Calculated properties

the cleavage of the Si–O bond by aqueous F⁻ in the Si(OH)₂F-OSi(OH)₃ cluster model of SiO₂ (1 further explicit water, etchant at 1 mol/L, associative path) was studied in PBE0-D3(BJ)/SMD//B3LYP-D4 (remark: this method missed its lab check; with so few waters the separated reactants lie too high, so the etchant seems too reactive), where its ΔG_RC relative to isolated reactants (T = 25 °C) equals -44.5 kJ mol⁻¹, its Gibbs energy of activation Δ‡G for TS1 measured from the isolated reactants (formation of the Si-F bond, 25 °C) equals -19.6 kJ mol⁻¹, its Gibbs free energy change for forming the intermediate adduct from the separated reactants at 25 °C equals -42.5 kJ mol⁻¹, its Gibbs free energy change ΔG on going from the separated reactants to the second TS (Si–O scission) at 25 °C equals 20.9 kJ mol⁻¹ and its product-complex free energy at 25 °C, referenced to the free reactants equals -37.0 kJ mol⁻¹.

Within PBE0-D3(BJ)/SMD//B3LYP-D4, the aqueous cleavage of the In-O bond of In(OH)2(H2O)-OIn(OH)2(H2O) (a cluster model of In2O3) by HF2⁻ with NH4⁺ (3 further explicit waters, etchant at 1 mol/L, its parts already together, a path on which the metal first binds the new group) (remark: this method missed its lab check; includes the metal's uptake of water; the metal may hold too few waters; forms with a further bridge, which can be much lower, were left out) is found to have a ΔG_RC relative to isolated reactants (T = 25 °C) of -65.4 kJ mol⁻¹, a relative Gibbs energy of intermediate 1 (bond intact, new group other than H2O on the metal center, 25 °C, separated reactants = 0) of -67.6 kJ mol⁻¹, a Gibbs free energy change ΔG on going from the separated reactants to the second TS (In–F bond formation) at 25 °C of -41.4 kJ mol⁻¹, a G(INT2) − G(separated reactants) at 25 °C (bond intact, new non-aqua ligand on the metal) of -70.7 kJ mol⁻¹ and a ΔG(TS3, In–O cleavage) vs. separated reactants at 25 °C of -45.1 kJ mol⁻¹.

Within PBE0-D3(BJ)/SMD//B3LYP-D4, the cleavage of the Ti–O bond by aqueous F⁻ in the Ti(OH)F₂-OTi(OH)₃ cluster model of TiO₂ (3 further explicit waters, etchant at 1 mol/L, a path on which the metal first binds the new group) (remark: this method missed its lab check; includes the metal's uptake of water; the metal may hold too few waters; forms with a further bridge, which can be much lower, were left out) is found to have a ΔG_RC relative to isolated reactants (T = 25 °C) of -16.2 kJ mol⁻¹, a G(TS1) − G(separated reactants) for Ti–F bond formation with H transfer at 25 °C of 12.9 kJ mol⁻¹, a relative Gibbs energy of intermediate 1 (bond intact, new group other than H2O on the metal center, 25 °C, separated reactants = 0) of -35.1 kJ mol⁻¹, a ΔG‡(TS2, H transfer) measured from the separated reactants at 25 °C of -5.4 kJ mol⁻¹, a G(INT2) − G(separated reactants) at 25 °C (bond intact, new non-aqua ligand on the metal) of -21.7 kJ mol⁻¹ and a product-complex free energy at 25 °C, referenced to the free reactants of -4.9 kJ mol⁻¹.

the Si–O bond-breaking step in the wet etching of SiO₂ (modeled by the Si(OSiH₃)₃-OSiH₃ cluster) by aqueous HF with HCl (3 further explicit waters, etchant at 1 mol/L, its parts already together, associative path) was studied in ωB97M-V/C-PCM//B3LYP-D4 (remark: this method missed its lab check), where its ΔG_RC relative to isolated reactants (T = 25 °C) equals 36.8 kJ mol⁻¹, its G(TS1) − ΣG(isolated reactants) at 25 °C (Si–F bond formation and 2 H transfers) equals 75.8 kJ mol⁻¹, its free-energy difference at 25 °C (first intermediate, an adduct, minus separated reactants) equals 83.1 kJ mol⁻¹, its ΔG(separated reactants → adduct Int2) at 25 °C equals 55.6 kJ mol⁻¹, its ΔG(TS3, Si–O cleavage) vs. separated reactants at 25 °C equals 56.0 kJ mol⁻¹ and its product-complex free energy at 25 °C, referenced to the free reactants equals 32.1 kJ mol⁻¹.

the cleavage of the Si–N bond in the silicon nitride model cluster Si(NH₂)(OH)₂-NHSiH₃ by aqueous OH⁻ in the presence of N(CH₃)₄⁺ (3 further explicit waters, etchant at 1 mol/L, its parts already together, associative path) was studied in ωB97M-V/SMD//B3LYP-D4 (remark: this method missed its lab check), where its ΔG_RC relative to isolated reactants (T = 25 °C) equals -11.3 kJ mol⁻¹, its G(TS1) − G(separated reactants) for Si–O bond formation with H transfer at 25 °C equals 38.7 kJ mol⁻¹, its free-energy difference at 25 °C (first intermediate, an adduct, minus separated reactants) equals 10.7 kJ mol⁻¹, its Gibbs free energy of TS2 (2 H transfers) relative to the separated reactants at 25 °C equals 26.1 kJ mol⁻¹, its ΔG(separated reactants → adduct Int2) at 25 °C equals -14.0 kJ mol⁻¹ and its ΔG of TS3 vs. separated reactants (Si-N bond breaking, 2 H transfers, 25 °C) equals 50.5 kJ mol⁻¹.

Within r2SCAN-D4/SMD//B3LYP-D4, the aqueous etch step in which the Si-O bond of the Hf-silicate cluster SiF₃-OHf(OH)₃ is acid-hydrolyzed with H₃O⁺ (3 further explicit waters, etchant at 1 mol/L, associative path) (remark: this method missed its lab check; includes the metal's uptake of water; the metal may hold too few waters; forms with a further bridge, which can be much lower, were left out) is found to have a ΔG_RC relative to isolated reactants (T = 25 °C) of -47.5 kJ mol⁻¹, a G(TS1) − G(separated reactants) for Si–O bond formation with H transfer at 25 °C of -34.7 kJ mol⁻¹, a free-energy difference at 25 °C (first intermediate, an adduct, minus separated reactants) of -41.4 kJ mol⁻¹, a Gibbs free energy of TS2 (2 H transfers) relative to the separated reactants at 25 °C of -8.9 kJ mol⁻¹, a ΔG(separated reactants → adduct Int2) at 25 °C of -28.8 kJ mol⁻¹ and a ΔG(TS3, Si–O cleavage) vs. separated reactants at 25 °C of -12.3 kJ mol⁻¹.

Within ωB97M-V/C-PCM//B3LYP-D4, cleavage of the SiH₂-Si back bond (the Si-Si bond) by water with NH₃ as helper on an edge of a ten-atom Si cluster capped with H, representing a Si(100) face, in aqueous solution (3 further explicit waters, etchant at 1 mol/L, direct path with no adduct) (remark: this method missed its lab check) is found to have a ΔG_RC relative to isolated reactants (T = 25 °C) of 38.2 kJ mol⁻¹, a G_rel of TS1 (Si-O formation, Si-Si scission, H transfer, T = 25 °C, isolated reactants as zero) of 79.6 kJ mol⁻¹, a G(intermediate) − G(separated reactants) at 25 °C (bond broken, new group on the center) of 61.3 kJ mol⁻¹, a ΔG‡(TS2, H transfer) measured from the separated reactants at 25 °C of 75.4 kJ mol⁻¹ and a product-complex free energy at 25 °C, referenced to the free reactants of -15.1 kJ mol⁻¹.

the aqueous oxidation of the Ge-Ge bond of Ge(OH)3-GeH3 (a cluster model of germanium) by H2O2 with F⁻ (3 further explicit waters, etchant at 1 mol/L, its parts already together, multistep oxidation) was studied in PBE0-D3(BJ)/SMD//B3LYP-D4 (remark: this method missed its lab check), where its ΔG_RC relative to isolated reactants (T = 25 °C) equals 7.1 kJ mol⁻¹, its G(TS1) − G(separated reactants) for Ge–O bond formation with H transfer at 25 °C equals 50.5 kJ mol⁻¹, its Gibbs free energy change for forming the intermediate adduct from the separated reactants at 25 °C equals 49.4 kJ mol⁻¹, its G(TS2) − G(separated reactants) at 25 °C (TS2: Ge–O formation, Ge–Ge and O–O cleavage, 2 H transfers) equals 98.9 kJ mol⁻¹ and its product-complex free energy at 25 °C, referenced to the free reactants equals -343.1 kJ mol⁻¹.